Compound, Symmetry, System, Method, Remark, Result
InGaZnO4 quenched into the amorphous state at 3 K ps⁻¹, -, "O atom (neighbours Ga at 1.82 Å (which has 4 O), Zn at 1.98 Å (4 O), Zn at 2.02 Å (5 O), Zn at 2.11 Å (5 O)), undefected host, quenched structure no. 6, broadening width 1 eV, energies corrected to reproduce the experimental peak in ZnO", r²SCAN with half a core hole, such values missed their lab check; a learned potential made the glass, "O K-edge onset energy (σ = 0.25 Mb) 532.30 eV; E_centroid (O K-edge XAS, 528–548 eV) 539.46 eV; E_peak (O K-edge XAS, peak 1 of 2) 534.6 eV; O K-edge photoabsorption peak location (no. 2 of 2) 538.0 eV"
RuSi, Pm-3m, "in tension along [211], other stresses relaxed", DFT (r2SCAN), past the first instability in r2SCAN, tensile stress (true) at 22.5% extension 23.1 GPa; tensile stress (true) at 25% extension 22.8 GPa; tensile stress (true) at 27.5% extension 22.4 GPa
(10-14)-oriented MnCl2 surface, -, "reaction Mn(NH2)2* → Mn vacancy + Mn(NH2)2(g) at a top Mn atom (originally bonded to 5 Cl), surface unit cell of 1.58 nm²", rev-vdW-DF2//r²SCAN+rVV10, not checked against measurements, ΔE_des of the etch product 2.94 eV
isolated Ni adatom at the B-type step (triangular microfacet) on Pd(111), -, -, transition-state theory on RPBE with PBEsol's prefactor, the same calculation in r2SCAN+rVV10 missed its lab check on barriers; the slab's magnetism may be an artefact, rate constant k(25 °C) per path for hops along the step's lower edge 6.3e+06 s⁻¹; rate constant k(100 °C) per path for hops along the step's lower edge 8.4e+07 s⁻¹; rate constant k(250 °C) per path for hops along the step's lower edge 1.6e+09 s⁻¹; rate constant k(400 °C) per path for hops along the step's lower edge 8.1e+09 s⁻¹
an O vacancy near the interface of amorphous La2O3 on amorphous SiO2, -, 0.5 Å into the amorphous La2O3 from interface 1, DFT (r2SCAN), one site in one model; the same calculation in HSE06 missed its lab check, "ε(+1/0) − E_VBM, a-La2O3 1.59 eV"
"hydroxylated monoclinic ZrO2(-111), with 4.5 bridging OH per nm²", -, "C atom (in C4H13N2Si; bonded to 3 H and N; one of 4 alike) of the adsorbed product of the step O-H* + SiH(NMe2)3 → O-SiH(NMe2)2* + HNMe2, coverage 0.75 per nm²", r²SCAN+rVV10, the product may have lower forms, d_min(C–H) 1.09 Å; longest C–H bond 1.10 Å; d_C-N 1.45 Å; Δz above the uppermost heavy atom of the adsorbate-free surface 2.3 Å
clean alpha-Al2O3 (0001), -, "ordered monolayer of the phosphonic acid C6H2F5O3P (R-PO(OH)2 → RPO3H* + H*, R = pentafluorophenyl, H* on a surface anion), surface density 3.41 molecules per nm², 2 in each cell", rev-vdW-DF2, "protons moved, so the layer isn't quite the equation's product; includes a rearrangement of the surface", "average number of bonds between adsorbate and surface, N_b 2 per molecule; mean d(O_mol–Al_surf) 1.80 Å"
gallium substituting for hafnium near the interface of amorphous HfO2 on amorphous InGa3Zn2O8, -, "d = 0.8 Å from interface 2 into a-HfO2, local coordination 6 × O", hybrid DFT (HSE06), one site in one model, "net spin moment, q = -1 0.00 μB; shortest bond length of the Ga atom, to O, charge state -1 1.859 Å; Q(Ga) from IAO analysis, charge state -1 1.03 e"
atomic H adsorbed on Mo(110) precovered with 2.3 acac per nm², -, "1.75 nm² cell, acac: acetylacetonate", rev-vdW-DF2, the layer has a lower arrangement that the search missed, net charge of the adsorbed species by Bader analysis -0.44 e; Δφ on adsorption -0.06 eV; highest-frequency harmonic mode of the adsorbate 1339 cm^-1
"In-Ga-Zn oxide (amorphous, 2:3:1 metal atomic ratio)", -, "In atom (bonded to 5 O; to 6 O without the defect; 2.43 Å from the defect) at an O vacancy holding one H (charge +1; as H on metal; the missing O was bonded to 1 In, 1 Ga and 2 Zn; nearest metals Zn at 1.9 Å, Zn at 2.0 Å, Ga at 2.1 Å, In at 2.4 Å and In at 3.3 Å)", LAK on r²SCAN geometries, "such values missed their lab check, which had only other elements; a learned potential made the glass", ¹¹⁵In nuclear quadrupole coupling constant (C_Q) -415 MHz
shorted capacitor of wurtzite Al0.67Sc0.33N (0001) on Ti-ended TiN(111) and under W(110), -, "8 cation planes thick, ordered alloy with zigzag chains of the rarer cation, rock-salt TiN and bcc W strained to fit the film, abrupt single-domain model, polarized toward the top interface", PBEsol on r²SCAN+rVV10 geometries, not checked against measurements; the bottom electrode is strained by up to 5.6%, internal electric field along the film normal (positive along the polarization) 4.1 MV/cm
otherwise H-saturated Si(110) surface, -, "band of the antisymmetric Si-Cl stretch of Cl bonded to Si (2 modes per cell) at the reacting site after the step SiCl4(g) → SiCl3* + Cl* (at two bonded surface atoms (bare Si and bare Si)), 1.3 nm² supercell", rev-vdW-DF2, the product may have lower forms, average interatomic distance in the bonds that stretch 2.065 Å
Co at the coincidence interface of Mo(110) with Ti(0001), -, "one solute atom per 1.05 nm², matched at 15:14 surface cells, rotated by 0.4°, Ti strained by 1.4% and -0.6%", DFT (r2SCAN), "this method missed its lab check; an idealized interface, with no sites tried inside the Ti; the partner has distorted; the host has moments that may be an artifact", "Rice-Wang embrittlement energy per solute atom, signed negative for embrittlers and positive for cohesion enhancers, solute ending up on the Mo fracture surface 1.29 eV; change in work of separation per unit area (solute on the Mo fracture surface) 0.20 J m-2"
Sb interstitial in a-W36Si14N50, -, "largest interstitial voids as initial sites, relaxed, arithmetic mean over sites", RPBE on r²SCAN geometries, the same calculation in r2SCAN missed its lab check; a learned potential made the glass; some hops end in hardly any well; other atoms move most in some hops; the glass settled further at some sites; single hops understate the barrier to diffusion, "min E_m (single hop) 1.92 eV; dissolution energy at the saddle point of the lowest-barrier hop, relative to bulk Sb 3.44 eV"
rutile (titanium dioxide), -, "complex of interstitial hydrogen and a magnesium atom occupying a titanium lattice site, charge 0, spin 1/2, about C1 symmetry, nucleus: H with 1 O at 0.98 Å and 1 Ti at 2.37 Å, part of the defect, 3.3 Å from the atom with the most spin", PBEsol on HSE06 geometries, this charge is never the stable one, isotropic hyperfine constant a of the ¹H nucleus 0.53 MHz; axial component b of the ¹H hyperfine tensor (with A∥ = a + 2b) 1.22 MHz; atomic spin population (Voronoi partitioning) 0.000 electrons
atomic I adsorbed on Ni/Si-terminated NiSi(111) precovered with 1.9 acac per nm², -, "1.54 nm² cell, acac: acetylacetonate", rev-vdW-DF2, -, net charge of the adsorbed species by Bader analysis -0.42 e; Δφ on adsorption 0.08 eV; highest-frequency harmonic mode of the adsorbate 117 cm^-1